Computed values

A substitutional Hf impurity at the Ga site in cubic gallium(III) phosphide (spin-polarized, total moment 0 μB at charge state +1 and 1 μB at charge state 0) was studied in HSE06 hybrid DFT (remark: from an extrapolated curve; such barriers missed their lab check, and real ones can be far lower), where its classical activation energy for electron capture at charge +1, from the CC diagram equals 1.01 eV. Within detailed balance with unit sticking on r²SCAN+rVV10//rev-vdW-DF2, NH3 adsorbed on Al-terminated NiAl(100) (remark: the same calculation in rev-vdW-DF2 missed its lab check on binding energies) is found to have a lg(k_des/s⁻¹) at T = 200 °C of 1.0, a lg(k_des/s⁻¹) at T = 300 °C of 3.4 and a lg(k_des/s⁻¹) at T = 400 °C of 5.1. Within ωB97M-V//ωB97X-D3(BJ), the product complex of the gas-phase ligand exchange RuCl4 + AlH(CH3)2 → RuHCl3 + Al(CH3)2Cl (singlet) (remark: not checked against measurements; a ground state's spin is unsure; spin-contaminated) is found to have a ΔH(298 K) relative to separated reactants of -256.9 kJ mol⁻¹. Within PW6B95-D3(BJ)//ωB97X-D3(BJ), the oxidative insertion of Ru(dmbd)(CO)2 into PH3 affording RuH(dmbd)(PH2)(CO)2 in the gas phase (dmbd: 2,3-dimethylbutadiene) (remark: the same calculation in ωB97M-V missed its lab check on transition metals' reaction enthalpies; a species has a lower, rearranged form) is found to have a ΔrH(298 K) of -49.8 kJ mol⁻¹. A Zn atom (bonded to 5 O at 1.95 to 2.32 Å) in amorphous In-Zn oxide (In:Zn = 2:1) (defect-free, quenched sample 7) was studied in HSE06 on r²SCAN geometries (remark: such values missed their lab check; a learned potential made the glass), where its ⁶⁷Zn quadrupole coupling C_Q (eQV_zz/h) equals -10.6 MHz. a-Y2O3/a-SiO2 interface with a nearby oxygen vacancy (1.3 Å into the amorphous Y2O3 from interface 1, total charge 0, reaction: among the atoms of the O vacancy + H2, a step that breaks Y-O, Y-H, Y-O and Y-H and forms Y-H, Y-O, Y-H and Y-H) was studied in RPBE (remark: one path at one site in one model; an end point may not be fully relaxed; not checked against measurements), where its initial-state energy relative to the isolated neutral site and gas-phase H2 equals -1.15 eV. Rh thermal ALD on Rh(111) with Rh(CH2CHCH2)3 as the precursor and N2O as the co-reactant (doses: 10 Pa for 2 s then 100 Pa for 10 s, with 5 s purges) was studied in a mean-field microkinetic model on rev-vdW-DF2 (worse than guessing on published processes) (remark: this model missed its lab check; the precursor already loosens a ligand as it lands; the model has no sink for the precursor's carbon, so any that stays limits growth; self-limited growth), where its net growth per cycle of rhodium at a deposition temperature of 300 °C equals 1.2 atoms/nm² and its net growth per cycle of rhodium at a deposition temperature of 400 °C equals 1.1 atoms/nm². Within r²SCAN with half a core hole, an O atom (neighbours In at 2.11 Å (which has 5 O), In at 2.14 Å (5 O), In at 2.25 Å (5 O), In at 2.55 Å (5 O); 2.35 Å from the defect) at an O vacancy (charge +2; the missing O was bonded to 3 In; nearest metals In at 2.2 Å, In at 2.3 Å, In at 2.4 Å, Ga at 3.6 Å and Ga at 3.8 Å) in amorphous indium-gallium oxide (3:1 In:Ga) (1 eV broadening, energies calibrated against the measured ZnO peak) (remark: not checked against measurements; a learned potential made the glass; includes a lasting rearrangement of the glass) is found to have an O K-edge absorption cross section at the 1st of 2 peaks of 1.67 Mb and an O K-edge XAS intensity at the top of peak 2 of 2 (as a cross section) of 0.59 Mb. Al-vacancy-assisted migration of Al-site Be in theta-aluminum oxide in C2/m (path: the lowest for long-range travel along one line, charge -4) was studied in DFT (PBEsol) (remark: the pair may not be bound; a rival form or path lies close; not checked against measurements), where its ΔP_min, lowest principal value of the transition-state elastic dipole tensor less the orientational average of the ground-state one (P > 0 for expansion) equals -3.7 eV, its intermediate principal component of the activation elastic dipole, saddle point minus orientation-averaged ground state (positive if it expands the crystal) equals -2.0 eV and its ΔP_max, largest principal elastic dipole of the transition state after subtracting the orientation-averaged ground-state dipole (positive for dilatation of the crystal) equals 22.3 eV. Zn at the (21-31) twin interface of hcp Ru (solute swapped for a Ru atom 1.3 Å from the plane of the boundary, one per 0.93 nm² of boundary area) was studied in r2SCAN meta-GGA (remark: this method missed its lab check), where its solute binding energy relative to a substitutional site in bulk Ru, negative if bound equals -0.62 eV. Within HSE06 at r²SCAN's lattice, a substitutional Sc impurity at the Al site complexed with a substitutional Be impurity at the Al site in 2H-aluminum nitride (charge +1, C1 symmetry, atom: the defect's Be, with 3 N as neighbours) is found to have a highest local vibrational mode (LVM) frequency with only this atom allowed to move (72-site supercell, single-k-point sampling) of 669 cm⁻¹. Re on Si's site at the Frank partial of interstitial type in Si in Fd-3m (Burgers vector 1/3⟨111⟩, line along ⟨110⟩, fault plane (111), core structure: 5/7 ring, with every atom fourfold, one defect per 15.4 Å of line) was studied in r2SCAN meta-GGA, where its shortest interatomic distance from Re in the bulk crystal (charge state -1) equals 2.34 Å and its net charge on the rhenium atom from Löwdin population analysis, for the bulk defect with total charge -1 equals 0.06 e. Within r²SCAN on HSE06 geometries, a substitutional La impurity at the Hf site complexed with a substitutional F impurity at the O site in ferroelectric orthorhombic hafnia (charge +1, spin 1/2, on the O site with 3 Hf at a mean 2.10 Å, about C1 symmetry, nucleus: Hf with 7 O at 2.01 to 2.33 Å, 2.09 Å from the atom with the most spin) (remark: a lower, rearranged state exists; the electron may be partly the host's own; the isotropic part lacks core polarization) is found to have an isotropic hyperfine coupling constant of ¹⁷⁷Hf of -20.4 MHz and a ¹⁷⁷Hf anisotropic hyperfine parameter b (A∥ = a + 2b) of -0.93 MHz. Within r²SCAN + harmonic transition-state theory, a C dangling bond (backed by three Si, a C adatom over a second-layer C) near the interface of SiO2 on the polar faces of 4H-SiC (model 2) (0.5 Å into the amorphous SiO2 from interface 1, the Si face, (0001), of 4H-SiC against SiO2, total charge 0, reaction: C• + H2 → C-H + H) (remark: one path at one site in one model; the released atom ends up bonded, not free; only H's modes are counted; no tunnelling; the same calculation in HSE06 missed its lab check) is found to have a KIE (kH/kD) of the forward reaction at 125 °C of 3.2, a KIE (kH/kD) of the forward reaction at 400 °C of 2.4, a kr,H/kr,D at 125 °C of 5.0 and a kr,H/kr,D at 400 °C of 2.6. The reaction Ga-O + H2O → Ga-OH + H-O of one molecule with one Ga-O bond in InGaZnO4 in the amorphous state (one representative 1.87 Å bond, the attacked gallium having 5 O neighbours and the leaving O having 1 Ga, 2 Zn and 1 In neighbours at 103°, 106° and 131° from the bond) was studied in rev-vdW-DF2 on r²SCAN+rVV10 geometries (remark: barely checked against measurements; a learned potential made the glass; other bonds change too; probably about 0.2 eV too low, to judge by coupled cluster on molecules; the search is unsure in glasses with a metal; the attacked bond doesn't fully break), where its energy of the transition state with respect to the separated reactants (free molecule and glass) equals 1.24 eV. the breaking of the Si-N bond by OH⁻(aq) in SiN_x modeled as the cluster Si(NH2)3-NH2 (extra explicit waters: 4, etchant: 1 M, mechanism: associative) was studied in r²SCAN-D4/SMD//B3LYP-D4 (remark: this method missed its lab check; in ωB97M-V/SMD it lies below a neighboring minimum, so is no barrier from that side), where its TS2 free energy referenced to the free reactants (H-transfer step, T = 25 °C) equals 22.6 kJ mol⁻¹. Within r²SCAN on HSE06 geometries, a substitutional W impurity at the Ga site in monoclinic gallium(III) oxide (charge +1, spin 1, on the Ga site with 6 O at a mean 2.00 Å, about C1 symmetry, nucleus: Ga with 4 O at 1.82 to 1.87 Å, 3.36 Å from the atom with the most spin) is found to have a nuclear quadrupole coupling constant (NQCC) of gallium-69 of 18.8 MHz and a N↑ − N↓ in the atom's Voronoi cell of 0.007 electrons. Zn on Si's site in 3C-SiC in F-43m (net spin 1 μB at charge -1 and 0 μB at charge -2) was studied in r2SCAN meta-GGA (remark: from an extrapolated curve; such values missed their lab check), where its relaxation energy in charge state -1, from the equilibrium geometry of charge state -2 equals 0.29 eV and its electron–phonon coupling strength (Huang–Rhys factor) in charge state -1, from the geometry of charge state -2 equals 5.1. Ti at the Σ11 (332)[1-10] symmetric tilt grain boundary of fcc Al (Γ = 1/1.12 atoms/nm²) was studied in RPBE (remark: only its sign in r2SCAN was checked against measurements; may depend on the cell's size), where its ΔW_sep per solute atom (Rice-Wang), as-cleaved solute site, negative for embrittlement equals 0.50 eV. the reactant complex of the gas-phase ligand exchange WH2Cp2 + Al(N(CH3)2)3 → WH(N(CH3)2)Cp2 + AlH(N(CH3)2)2 (multiplicity = 1) was studied in PBE0-D3(BJ)//ωB97X-D3(BJ) (remark: not checked against measurements), where its ΔH(298 K) relative to separated reactants equals -61.6 kJ mol⁻¹. A substitutional B impurity at the As site in ordered AlSb0.5As0.5 in P-4m2 (ordered phase of the alloy) was studied in DD-RSH-CAM (remark: may be too deep), where its ZPL position for electron capture by a center of charge -1 equals 0.85 eV, its Franck-Condon shift dFC for capture of an electron by a center of charge -1 equals 0.15 eV, its mean phonon energy ħω for electron capture at q = -1 equals 39 meV, its lower bound on the electron–phonon coupling strength (Huang–Rhys S) for electron capture at defect charge -1 equals 3.8, its classical barrier for electron capture by multiphonon emission at a center of charge -1 equals 0.86 eV and its luminescence peak if a centre of charge -1 captures an electron radiatively equals 0.71 eV. Within TASK on r²SCAN geometries, ZnTe (F-43m) with 6.25% of the Zn atoms replaced by Na (1.1×10²¹ cm⁻³) (periodic impurity array (q = 0), undoped r2SCAN+rVV10 latt. params., w/o SOC) (remark: the same calculation in HSE06 missed its lab check) is found to have a blue shift of the absorption edge of 0.452 eV, a hole Drude effective mass of 0.640 m_0 and a bare plasma energy of 1.55 eV. the β polymorph of Ga2O3 (C2/m) with 9.5×10²⁰ tantalum atoms per cm³ in place of 2.5% of its gallium atoms (neutral impurity under periodic boundary conditions, site surrounded by 6 O, site-symmetry group m (Cs), cell held at the undoped r2SCAN lattice, without spin-orbit coupling) was studied in TASK on r²SCAN geometries (remark: the same calculation in HSE06 missed its lab check), where its optical effective mass along a of the undoped host in the rigid-band approximation at the same electron concentration equals 0.456 m_0, its electron optical effective mass along b from the rigid bands of the pristine host at equal carrier density equals 0.433 m_0 and its optical effective mass perpendicular to the ab plane of the undoped host in the rigid-band approximation at the same electron concentration equals 0.427 m_0. The removal of one surface atom as W(g) on N/W(110) with 4.7 N atoms nm⁻² adsorbed on the originally clean surface (surface area of 0.85 nm² per cell) was studied in RPBE//r²SCAN+rVV10 (remark: not checked against measurements; an upper bound), where its removal energy at the easiest site found, with any ligands taken from the surface equals 8.58 eV.